First-principles data

CrW3Sb8 in P422 was studied in DFT-r2SCAN (remark: not the ground state), where its magnetization M equals 0.27 μ_B/atom. tetragonal LaRu2Ga2C in P4/mmm was studied in DFT-HSE06, where its volume equals 16.0 Å3/atom. monoclinic CaOCl in C2/m was studied in PBEsol+D3, where its bulk modulus K equals 36 GPa. HfTiVN3 in P3m1 was studied in PET-OMat-S (machine-learned potential) (remark: without LO-TO splitting), where its highest-frequency Γ mode without LO–TO splitting equals 553 cm^-1. Within DFT-HSE06, orthorhombic Sc2InN3 in Immm (+2% uniaxial strain along [100]) is found to have a computed electronic band gap of 2.26 eV. Within DFT-r2SCAN, orthorhombic YLuCo2C2 in Fmmm is found to have an electronic DOS in a window of about ±0.4 eV centered on the Fermi energy of 0.460 states/eV per atom, a spin polarization P close to the Fermi level of -21.87 %, an ω_max(Γ) of the simulation cell of 851.4 cm^-1, a maximum site-projected spin moment of 1.172 μ_B and a mixing energy relative to YCoC and LuCoC in the P42/mmc structure of 4.984 meV per atom. rhombohedral H4PbNCl3 in R3 (at 8 GPa) was studied in DFT (LDA) (remark: doubtful), where its average high-frequency dielectric constant equals 4.259 and its directionally averaged long-wavelength refractive index equals 2.064. Within r2SCAN+rVV10, Ba2LaPdO6 in Fm-3m is found to have a formation enthalpy of -2.36 eV/atom. trigonal Pt9Al2Sn in P-3m1 was studied in DFT-HSE06, where its formation enthalpy equals -0.73 eV/atom. Within DFT (LDA), monoclinic InGaSe3 in P2_1/m is found to have a directional harmonic mean hole mass ⟨1/m_h*⟩⁻¹ of 0.486 m_0. Within PET-OMat-S (machine-learned potential), cubic spinel Ge2SiN4 (+3% biaxial strain in the (111) plane) is found to have a volume of 10.1 Å3/atom. Within DFT-PBEsol, InGa2Bi3 in I-4m2 (remark: doubtful; metallic, and in good metals electrons carry most of the heat; the lattice part leaves out scattering by electrons, so may be too high) is found to have a κ_L perpendicular to c at room temperature of 4.368 W m-1 K-1. CoGeSTe in Cm was studied in DFT-r2SCAN (remark: without LO-TO splitting), where its highest-frequency Γ mode without LO–TO splitting equals 349 cm^-1. Within r2SCAN+D3(BJ)+SOC, tetragonal RuMo5Al2 in P-4m2 is found to have a formation enthalpy of -0.25 eV/atom. Within DFT (LDA), tetragonal CuSc2AsS2 in I-4m2 is found to have a m_e* of 1.06 m_0. Within PET-OMat-S (machine-learned potential), orthorhombic Fe3Ga in Immm (+2% uniaxial strain along [010]) (remark: without LO-TO splitting) is found to have a highest-frequency Γ mode without LO–TO splitting of 276 cm^-1.